GGA-PBEsol gives trigonal CuAl5 (P-3m1) (under uniaxial strain of -4.5% in the [0001] direction, other dimensions fixed) a lowest zone-centre optic mode frequency (negative when imaginary) of 33.59 cm⁻¹.
GFN1-xTB (tight binding) predicts that monoclinic In2GaN3 (Pm) has a lowest zone-centre optic mode frequency (negative when imaginary) of 61.29 cm⁻¹.
MACE-MPA-0+D3(BJ) (machine-learned potential) gives hexagonal lanthanum sesquioxide (P-3m1) a lowest zone-centre optic mode frequency (negative when imaginary) of 94.97 cm⁻¹.
PET-OMat-S (machine-learned potential) gives tetragonal IrRhAl2 (P4/mmm) a lowest zone-centre optic mode frequency (negative when imaginary) of 119.0 cm⁻¹.
GGA-PBE gives GeSi2O6 (C222) a lowest zone-centre optic mode frequency (negative when imaginary) of -78.18 cm⁻¹.
PET-OMat-S (machine-learned potential) gives cubic CoCdCr4O8 (F-43m) (remark: not the ground state) a lowest zone-centre optic mode frequency (negative when imaginary) of 144.1 cm⁻¹.
PET-OMat-S (machine-learned potential) predicts that hexagonal Mg4As2Se (P-6m2) has a lowest zone-centre optic mode frequency (negative when imaginary) of -32.09 cm⁻¹.
SevenNet-0 (machine-learned potential) predicts that orthorhombic nickel monosilicide (Pmmn) (remark: doubtful: it relaxed to a cell whose proportions differ from the given one's by over 8%) has a lowest zone-centre optic mode frequency (negative when imaginary) of 159.2 cm⁻¹.
GGA-PBE predicts that zinc-blende mercury(II) selenide (ε_biax = +2.4% in the (111) plane) has a lowest zone-centre optic mode frequency (negative when imaginary) of 98.08 cm⁻¹.
PET-OMat-S (machine-learned potential) predicts that Ta3Nb4N7 (I4/mmm) (I4/mmm order with 57% unlike pairs) has a lowest zone-centre optic mode frequency (negative when imaginary) of 43.72 cm⁻¹.
MACE-MPA-0+D3(BJ) (machine-learned potential) predicts that rhombohedral ordered AlP0.5As0.5 (R3m) has a lowest zone-centre optic mode frequency (negative when imaginary) of 91.26 cm⁻¹.
GGA-PBE gives tetragonal scandium orthotantalate (P-4m2) a lowest zone-centre optic mode frequency (negative when imaginary) of -137.7 cm⁻¹.
PET-OMAD-S (machine-learned potential) gives trigonal ordered Mg0.25Hg0.375Zn0.375S (P3m1) a lowest zone-centre optic mode frequency (negative when imaginary) of 18.19 cm⁻¹.
PET-OMat-S (machine-learned potential) gives Na2O (Pn-3m) (at 2 GPa) a lowest zone-centre optic mode frequency (negative when imaginary) of -61.48 cm⁻¹.
MACE-MPA-0+D3(BJ) (machine-learned potential) gives tetragonal PbSrTi2O6 (P4mm) a lowest zone-centre optic mode frequency (negative when imaginary) of -87.69 cm⁻¹.
GGA-PBEsol gives cubic hafnium(IV) silicate (F-43m) (uniaxially strained by -1.2% along [111]) a lowest zone-centre optic mode frequency (negative when imaginary) of 36.48 cm⁻¹ and an average electronic part of the relative permittivity of 2.243. Measurements on unstrained HfSiO4 (phase not stated) find an electronic permittivity of 3.8.
MACE-MPA-0 (machine-learned potential) gives rhombohedral ordered Sn0.75Si0.25O2 (R-3) a lowest zone-centre optic mode frequency (negative when imaginary) of 88.63 cm⁻¹.
PET-OMat-S (machine-learned potential) predicts that delta′-NbN (P63/mmc) (-0.5% biaxial strain in the (0001) plane) has a lowest zone-centre optic mode frequency (negative when imaginary) of 188.8 cm⁻¹.
rigid-ion Morse (force field) predicts that monoclinic ordered Sn0.25Ge0.5Si0.25O2 (Pm) has a lowest zone-centre optic mode frequency (negative when imaginary) of -126.8 cm⁻¹.
GGA-PBEsol predicts that orthorhombic InGaAlSb3 (Imm2) has a lowest zone-centre optic mode frequency (negative when imaginary) of 41.04 cm⁻¹.
SCAN predicts that ceria (CeO2) (Fm-3m) (remark: doubtful) has a lowest zone-centre optic mode frequency (negative when imaginary) of 261.3 cm⁻¹.
SevenNet-0 (machine-learned potential) predicts that trigonal Ce2YO3 (P-3m1) has a lowest zone-centre optic mode frequency (negative when imaginary) of 97.33 cm⁻¹.
GGA-PBE gives 3R-copper indium oxide (+2.25% equibiaxial strain in (0001), other strain components zero) a lowest zone-centre optic mode frequency (negative when imaginary) of 120.2 cm⁻¹.
r²SCAN predicts that orthorhombic titanium monosilicide (Cmmm) has a lowest zone-centre optic mode frequency (negative when imaginary) of 146.6 cm⁻¹.